{"compound": "Mg3AlSb2P", "space_group": "C222_1", "method": "r²SCAN+rVV10", "magnetic moment per atom [μB per atom]": 0.00}
{"compound": "alpha-SrGeO3", "method": "G₀W₀@r²SCAN (with r²SCAN's spin-orbit coupling added)", "theoretical direct bandgap Eg,dir (G0W0 with SOC) [eV]": 6.49, "theoretical offset of the smallest direct gap above the band gap in G0W0 with SOC [eV]": 0.06}
{"compound": "Ba14PbBi6In6UO42", "space_group": "R-3", "method": "r²SCANh", "formation energy from the elements [eV/atom]": -2.25}
{"compound": "Ba2Zr10Sb2N5", "space_group": "I-4m2", "method": "r2SCAN", "formation energy from the elements [eV/atom]": -1.31}
{"compound": "(0001) AlGeSe surface", "space_group": "R-3m", "system": "against: TiO2", "method": "HSE06, as a correction to r²SCAN+rVV10", "ionisation potential at the HSE06 level [eV]": 4.73, "electron affinity (EA) from the HSE06 hybrid functional [eV]": 3.35}
{"compound": "(010) Na2Ba9Sn3O4 surface", "space_group": "Cmmm", "method": "r2SCAN", "remark": "on (010), N next to Ba and Na, H to O", "NH3 dissociated-state energy with the fragments next to each other (r2SCAN meta-GGA) [eV]": -0.82}
{"compound": "MgTa2O4", "space_group": "Pnnm", "method": "r2SCAN", "bulk modulus [GPa]": 187}
{"compound": "Ba3Ca2As2Te2", "space_group": "R-3m", "method": "r²SCAN+rVV10", "formation energy from the elements [eV/atom]": -1.72}
{"compound": "(100) Be2SiS2Br4 surface", "space_group": "Ibam", "method": "r2SCAN", "valence band maximum below the vacuum level [eV]": 6.45}
{"compound": "Be11NiSe12", "space_group": "Fdd2", "method": "HSEsol", "V/N [Å³/atom]": 14.5}
{"compound": "TlCrGeSeS3", "space_group": "P-1", "method": "r2SCAN", "maximum local magnetic moment [Bohr magnetons]": 2.67, "magnetization [T]": 0.00, "energy of the lowest non-ferromagnetic order relative to the ferromagnetic state [meV per magnetic atom]": -14}
{"compound": "V7S12", "space_group": "C2/m", "method": "r2SCAN", "bulk modulus [GPa]": 37}
{"compound": "(20-23) ScNi4Si surface", "space_group": "P6_3/mmc", "system": "no spin", "method": "r2SCAN", "surface energy σ [J/m^2]": 2.03}
{"compound": "Mg11Cd6InSe6S12", "space_group": "P1", "method": "r2SCAN", "V/N [Å³/atom]": 24.9}
{"compound": "CuAl3P2Se2", "space_group": "P-4m2", "method": "HSE06", "magnetic moment per atom [μB per atom]": 0.00}
{"compound": "Hf11Sn2N10", "space_group": "P-3m1", "method": "r2SCAN", "V/N [Å³/atom]": 13.1}
{"compound": "(331) C15 LaAl2 surface", "method": "r2SCAN", "electron work function [eV]": 3.09}
{"compound": "(13-1) AgAu2Sc2InO6 surface", "space_group": "C2/m", "method": "r2SCAN", "surface energy σ [J/m^2]": 0.79}
{"compound": "MgGe3Se6", "space_group": "R3", "method": "r2SCAN", "ε_elec from r2SCAN": 10.24}
{"compound": "BiRhO3", "space_group": "Cmcm", "system": "gap: HSE06, wavelength: 589, thickness: 500", "method": "r²SCAN with independent particles and HSE06's gap, at 589 nm", "real part of the refractive index at 589 nm (provided the direct gap exceeds the photon energy)": 3.23, "optical birefringence at λ = 589 nm (provided ħω is below the direct bandgap)": 0.304}
{"compound": "SnTcSb10As12Te36", "space_group": "Pm", "method": "r²SCAN+rVV10", "bulk modulus [GPa]": 26}
{"compound": "TiVN2", "space_group": "R-3m", "method": "r2SCAN", "crystallographic density Dx [g/cm³]": 5.68, "formation energy ΔEcp relative to the most competing phases [meV atom⁻¹]": 27, "cohesive energy [eV/atom]": 6.36, "total density of states (TDOS) at EF [per eV per atom]": 0.12}
{"compound": "Ca2BiCl", "space_group": "I4_1/amd", "method": "r2SCAN", "bulk modulus [GPa]": 29}
{"compound": "ThPa3NbV4Si3O28", "space_group": "P1", "system": "element: O, u: V 0", "method": "r²SCAN+U with 0 eV on V", "surface V_O formation energy [eV]": 3.75}
{"compound": "Nb2Mo3O14", "space_group": "Pm", "system": "(010) surface", "method": "r2SCAN", "surface energy σ [J/m^2]": 0.82}
{"compound": "ZnSiSe2", "space_group": "Pnma", "system": "neutral Zn vacancy, Zn-rich", "method": "r²SCAN+rVV10", "formation energy [eV]": 2.30}
{"compound": "(11-21) Be3ZnPo4 surface", "space_group": "P3m1", "method": "r²SCAN+rVV10", "surface energy σ [J/m^2]": 0.50}
{"compound": "V3WRe4OsAl", "space_group": "I4/mmm", "method": "r2SCAN", "crystallographic density Dx [g/cm³]": 15.27, "formation energy ΔEcp relative to the most competing phases [meV atom⁻¹]": 47, "cohesive energy [eV/atom]": 6.73, "total density of states (TDOS) at EF [per eV per atom]": 0.33}
{"compound": "LaAuO2", "space_group": "R-3m", "method": "HSE06", "V/N [Å³/atom]": 19.3}
{"compound": "TiCoGa4Al", "space_group": "P4/mmm", "method": "BEEF-vdW", "formation energy from the elements [eV/atom]": -0.29}
{"compound": "Mg2PdO4", "space_group": "Imma", "method": "r2SCAN", "bulk modulus [GPa]": 153}
{"compound": "Cu3BS3", "space_group": "Pnma", "method": "r²SCAN+rVV10", "crystallographic density Dx [g/cm³]": 4.56, "formation energy ΔEcp relative to the most competing phases [meV atom⁻¹]": 75, "cohesive energy [eV/atom]": 4.28}